Simulation summary

With r²SCAN+U, we obtain for Cs$_2$NaMnF$_6$ (I4/mmm) an electrons per atom (filled shells, Cs 5p) of 5.9, a band centre from the valence band top (filled shells, Cs 5p) of -6.10 eV, an electrons per atom (filled shells, Mn 3d) of 4.8, a band centre from the valence band top (filled shells, Mn 3d) of -3.68 eV, an electrons per atom (filled shells, F 2p) of 5.7 and a band centre from the valence band top (filled shells, F 2p) of -3.23 eV.
With r²SCAN+rVV10, we obtain for LiIn2Br3 (Pnma) an electrons per atom (filled shells, In 5s) of 1.9, a band centre from the valence band top (filled shells, In 5s) of -2.56 eV, an electrons per atom (filled shells, In 5p) of 0.9, an electrons per atom (filled shells, Br 4p) of 5.5 and a band centre from the valence band top (filled shells, Br 4p) of -2.65 eV.
With r²SCAN, we obtain for LiBiGe2O6 (C2/c) an electrons per atom (filled shells, Ge 4p) of 1.0, a band centre from the valence band top (filled shells, Ge 4p) of -4.65 eV, an electrons per atom (filled shells, O 2p) of 5.1 and a band centre from the valence band top (filled shells, O 2p) of -2.93 eV.
Calculations on Zn$_2$Ga$_6$Sn (C2/m) with r²SCAN yield an electrons per atom (filled shells, Zn 3d) of 9.9, a band centre from the Fermi level (filled shells, Zn 3d) of -7.85 eV, an electrons per atom (filled shells, Ga 4s) of 1.2, a band centre from the Fermi level (filled shells, Ga 4s) of -6.09 eV, an electrons per atom (filled shells, Ga 4p) of 2.2 and a band centre from the Fermi level (filled shells, Ga 4p) of -3.93 eV.
Calculations on K2CeAcSe4 (P2/m) with r²SCAN+rVV10 yield an electrons per atom (filled shells, K 3p) of 6.0, a band centre from the valence band top (filled shells, K 3p) of -14.19 eV, an electrons per atom (filled shells, Ce 5d) of 1.7, an electrons per atom (filled shells, Ce 4f) of 1.2, a band centre from the valence band top (filled shells, Ce 4f) of -0.21 eV and an electrons per atom (filled shells, Ac 6d) of 1.8.
With r²SCAN+rVV10, we obtain for C$_{13}$H$_{11}$BrO$_5$ (P$\bar{1}$) an electrons per atom (filled shells, C 2p) of 2.6, a band centre from the valence band top (filled shells, C 2p) of -5.34 eV, an electrons per atom (filled shells, H 1s) of 0.7, a band centre from the valence band top (filled shells, H 1s) of -5.61 eV, an electrons per atom (filled shells, O 2p) of 4.3 and a band centre from the valence band top (filled shells, O 2p) of -4.31 eV.
With r²SCAN, we obtain for Li$_3$PmHo$_2$S$_6$ (C2/m) an electrons per atom (filled shells, Pm 5d) of 1.8, an electrons per atom (filled shells, Ho 5d) of 1.8, an electrons per atom (filled shells, S 3p) of 4.9 and a band centre from the valence band top (filled shells, S 3p) of -1.76 eV.
Calculations on MgIr6Al5 (Immm) with r²SCAN yield an electrons per atom (filled shells, Ir 5d) of 8.2, a band centre from the Fermi level (filled shells, Ir 5d) of -3.54 eV, an electrons per atom (filled shells, Al 3p) of 2.2 and a band centre from the Fermi level (filled shells, Al 3p) of -5.03 eV.